1. wurtzite GaN in which Zn replaces 6.25% of the cations and 2.08% of the N sites are left vacant for charge compensation, stress-free, one Ga₄₅Zn₃N₄₇ SQS, homogeneous ferroelectric reversal along the path through the layered-hexagonal nonpolar reference: r2SCAN+rVV10 half of the polarisation reversal 2P_s along the c-axis 130.8 μC/cm2, average displacement of the anions with respect to the cations 1.279 angstrom, path-averaged effective charge of an anion -2.98 e
2. gas-phase dissociative ionization e⁻ + SnHMe2 → SnHMe + CH3⁺ + 2 e⁻: r2SCAN-D4//ωB97X-D3(BJ) (remark: not checked against measurements) minimum energy thermochemically required for the reaction at 0 K 11.82 eV
3. Ir(111)-(2×2) with 0.25 ML of O in fcc sites, N atom (bonded to 3 F, and to Ir of the surface) of intact adsorbed NF3, 0.98 nm⁻² coverage: r2SCAN+rVV10 (remark: at best metastable, as a reacted form is lower) bond length d(N-F) 1.39 angstrom, r(N_ads–Ir_surf) 2.07 angstrom, Δz above the uppermost heavy atom of the adsorbate-free surface 1.0 angstrom
4. the gas-phase reaction CoCl2(tmeda) + H2O → CoCl(OH)(tmeda) + HCl, tmeda: tetramethylethylenediamine: CCSD(T)//PBE0-D3(BJ) (remark: not checked against measurements) ΔH(298 K) of reaction 94.7 kJ mol⁻¹
5. hydroxylated m-HfO₂(1̄11) with terminal and bridging OH coverages of 2.3 and 2.3 nm⁻², surface O atom (bonded to H and 2 Hf, and to Si of the adsorbate; 0.2 Å below the adsorbate-free surface's top heavy atom) beside intact adsorbed trisilylamine, 0.76 nm⁻² coverage: r2SCAN on r2SCAN+rVV10 geometries ground-state partial charge on O from Bader analysis -1.42 e, atoms-in-molecules (AIM) charge on O with the core vacancy present and its charge counted -0.88 e
6. pair of neutral Li and Ni atoms in vacuum, lowest electronic state found, head-on collision, vs. center-of-mass energy: scalar-relativistic PBE0 (remark: not checked against measurements) minimum interatomic separation R_min in a collision at 1 eV 1.462 angstrom, minimum interatomic separation R_min in a collision at 3 eV 1.310 angstrom, minimum interatomic separation R_min in a collision at 10 eV 1.033 angstrom, minimum interatomic separation R_min in a collision at 30 eV 0.822 angstrom, minimum interatomic separation R_min in a collision at 100 eV 0.605 angstrom, minimum interatomic separation R_min in a collision at 300 eV 0.4172 angstrom
7. W3O8 [Pbam]: rev-vdW-DF2 mean atomic volume 12.7 A^3/atom
8. In-Zn-O in the amorphous phase (In:Zn at. ratio 1:1), O atom (bonded to 2 In and 2 Zn; 3.82 Å from the defect) at interstitial H (charge -1; as a hydroxyl; nearest metals Zn at 2.4 Å, Zn at 2.6 Å, Zn at 2.7 Å, Zn at 2.7 Å and Zn at 2.9 Å): r2SCAN meta-GGA (remark: not checked against measurements; a learned potential made the glass; it may ionize in a larger cell; metals trap two of the electrons, and in HSE06 such forms are almost never as stable as charge +1; includes a lasting rearrangement of the glass; without the cell's charged background, about 0.2 eV higher per unit of positive charge; with the core hole its sign may differ) initial-state contribution to the O 1s binding energy shift from the average over O atoms in the defect-free film -0.07 eV, initial-state ΔBE(O 1s) vs. the same atom without the defect -0.22 eV
9. bare W(110), reaction C2F3O* → CF3* + CO* at a full inhibitor layer of CF3COOH (bound by CF3COOH → C2OF3* + O* + ½ H2; 3.4 per nm²), 1.48 nm² cell: r2SCAN+rVV10 (remark: this method missed its lab check on layers' densities and losses; the products may lie far above their lowest places) reaction energy to the adsorbed products 1.11 eV
10. glassy HfF₄, reaction Hf(C2H5)2* + 2 F* → Hf vacancy + HfF2(C2H5)2(g) at a top Hf atom (originally bonded to 6 F), cell area 1.39 nm²: r2SCAN+rVV10 (remark: not checked against measurements; one site of one small amorphous model) desorption energy of the etching product 3.12 eV
11. amorphous Si2N2O with 1.7 NH2, 3.4 OH and 3.4 NH per nm², BCl3 adsorbed, 1.18 nm² cell: transition-state theory on optB88-vdW//r2SCAN+rVV10 (remark: not checked against measurements; includes a surface proton's move; one patch of a glass that a learned potential made; the slab has a lower form) Arrhenius activation energy Ea,des for desorption of the intact molecule, T = 250 °C 1.46 eV, base-10 logarithm of the rate constant for desorption of the intact molecule in s⁻¹ at 150 °C 0.5, base-10 logarithm of the rate constant for desorption of the intact molecule in s⁻¹ at 250 °C 3.8, base-10 logarithm of the rate constant for desorption of the intact molecule in s⁻¹ at 350 °C 6.1, base-10 logarithm of the rate constant for desorption of the intact molecule in s⁻¹ at 450 °C 7.7
12. gas-phase protonolysis TS for BCl₃ + NH₃ → BCl₂NH₂ + HCl, reaction path with 2S+1 = 1: ωB97X-D3(BJ) incipient H–Cl bond distance 1.61 angstrom, MBO of the forming H–Cl bond 0.50
13. hexagonal La2O3 [P-3m1], vacancy of O, charge -1, spin 1/2, on the O site with 6 La at a mean 2.73 Å, about C3v symmetry, nucleus: La with 7 O at 2.31 to 2.76 Å, 3.86 Å from the atom with the most spin, mean of 3 alike: r2SCAN on HSE06 geometries (remark: hardly checked against measurements for such a metal; this charge is never the stable one; the defect's images may have set the spin's place; the orbital term is left out, and may be large; the isotropic part lacks core polarization) ¹³⁹La Fermi contact hyperfine coupling 13.6 MHz, axial component T of the ¹³⁹La A-tensor (A∥ = a_iso + 2T) -0.35 MHz
14. gaseous ReF2, name: rhenium difluoride: binary-encounter-Bethe (BEB) theory on Hartree-Fock orbitals with an ωB97M-V threshold (remark: not checked against measurements; Hartree-Fock's electronic state may differ from DFT's) total EI cross section (10 eV) 0.00790 Å², total EI cross section (12 eV) 0.171 Å², total EI cross section (15 eV) 0.601 Å², total EI cross section (20 eV) 1.80 Å², total EI cross section (30 eV) 3.86 Å², total EI cross section (50 eV) 5.74 Å²
15. gas-phase reaction [GaH2Cl]2 → 2 GaH2Cl: r2SCAN-D4//PBE0-D3(BJ) (remark: not checked against measurements) ΔH_diss(298 K) 112.4 kJ mol⁻¹
16. gaseous Lu(OtBu)3: PBE0-D3(BJ) d(Lu-O), centre to ligand 1.989 angstrom, intrinsic atomic orbital (IAO) charge of the central Lu atom 1.33 e, q(Lu) of the central atom from Bader analysis 2.22 e
17. a-Ga-Zn-O (Ga:Zn = 5:1) containing an O_i defect, site relaxing to an O–O peroxide dimer in the 0 charge state, with neighbors Ga at 1.88 Å and Zn at 2.33 Å on one end, Ga at 1.96 Å and Zn at 2.05 Å on the other: HISS (remark: a learned potential made the glass; not checked against measurements, and a related check on crystals missed; one site in one model) (2-/0) thermodynamic transition level below the conduction band edge 1.82 eV, (2-/0) thermodynamic transition level above the valence band edge 2.51 eV
18. hcp Ru (101̄2)[12̄10] symmetrical tilt grain boundary containing Zn, substitutional (Ru replaced), solute loading 2.92 atoms per nm²: PBEsol + Landauer transport (remark: the same calculation in r2SCAN missed its lab check on pure metals' clean boundaries; may not be converged) increase in resistance-area product over the clean boundary 0.031 fΩ m², AR 0.575 fΩ m², mean probability of electron backscattering at the interface 49.9 %, area-normalised Landauer conductance, G/A 0.8675 ×10¹⁵ S/m²
19. low-density amorphous InGaZnO₄ (5.24 g/cm³), O atom (of a hydroxyl; neighbours In at 2.22 Å (which has 5 O), In at 2.23 Å (6 O), In at 2.41 Å (3 O); H at 0.972 Å; 0.97 Å from the defect) at interstitial H (charge -1; as a hydroxyl; nearest metals In at 2.5 Å, In at 2.7 Å, Zn at 2.8 Å, In at 2.8 Å and In at 3.1 Å): r2SCAN ΔSCF (remark: a learned potential made the glass; metals trap two of the electrons, and in HSE06 such forms are almost never as stable as charge +1; includes a lasting rearrangement of the glass; without the cell's charged background, about 0.2 eV higher per unit of positive charge) ΔBE(O 1s) relative to the O mean in the defect-free film 1.47 eV
20. pair of neutral C and Se atoms in vacuum, lowest-energy electronic solution found, vs. two non-interacting atoms: scalar-relativistic Hartree-Fock (remark: not checked against measurements) E_int at R = 0.125 Å 9691.9 eV, E_int at R = 0.15 Å 6982.2 eV, E_int at R = 0.2 Å 3983.8 eV, E_int at R = 0.25 Å 2522.2 eV, E_int at R = 0.3 Å 1725.6 eV, E_int at R = 0.35 Å 1208.6 eV
21. HfSiO₄ glass, one Ar atom, diffusion bottleneck of a single cell, in an Hf3Si4O7 ring, centered 1.53 Å from the closest atom of the guest-free glass, closest contact d(Ar–O) = 2.58 Å: PBE0-D3(BJ) on r2SCAN+rVV10 geometries (remark: not checked against measurements; a learned potential made the glass) ETS − E_gas for permeation (TS: highest point of the easiest path through the glass, gas: free-gas reference state) 2.33 eV, Ea for diffusion (highest transition state on the easiest route through the glass vs. the most stable site) 2.52 eV
22. perovskite CaTiO3 with 4 La for Ca and 4 Al for Ti in 8 formula units, one quasi-random cell, stress-free, space group P1, pseudocubic axes a ≤ b ≤ c: r2SCAN+rVV10 (remark: not checked against measurements; the perovskite cell's tilts and polarity may come from its cation order; includes local shifts around the defects) site-averaged Ti polar displacement δa 0.000 angstrom, avg. Ti polar shift ∥ b 0.027 angstrom, average c-axis polar displacement of titanium atoms 0.020 angstrom, point-charge polarization with formal ionic charges 0.8 μC/cm2
23. the gas-phase dissociative electron attachment e⁻ + RuHF2 → RuF2⁻ + H: r2SCAN-D4//ωB97X-D3(BJ) (remark: not checked against measurements) minimum energy thermochemically required for the reaction at 0 K 0.60 eV
24. wurtzite GaN [P63mc], interstitial Ti, charge +2, spin 1, about C3v symmetry, nucleus: N with 4 Ga at 1.98 to 2.02 Å and 1 Ti at 2.34 Å, 2.34 Å from the atom with the most spin, mean of 3 alike: HSE06 hybrid DFT site-projected net spin of p character (PAW sphere) 0.019 electrons